crystal & system & method & remark & result \\
\hline
4H-CSi & substitutional tungsten on the silicon site (WSi), 4H polytype, charge -1, spin 3/2, on the hexagonal site of Si, about C3v symmetry, nucleus: Si with 4 C at 1.85 to 1.90 Å, 3.05 Å from the atom with the most spin, mean of 3 alike & HSE & - & spin-up minus spin-down electron count in the atom's Voronoi cell 0.080 electrons; s-projected spin magnetization within the atom's PAW sphere 0.008 electrons; spin-up minus spin-down p occupation in the atom's PAW sphere 0.011 electrons; atomic d spin population ρ_d (PAW sphere) 0.013 electrons \\
the gas-phase ion-pair formation e⁻ + Ga(OH2) → Ga⁻ + H2O⁺ + e⁻ & - & B2GP-PLYP-D3(BJ)//ωB97X-D3(BJ) & not checked against measurements; an atom's spin-orbit lowering may be too small & 0 K thermochemical limit for the reaction 12.49 eV \\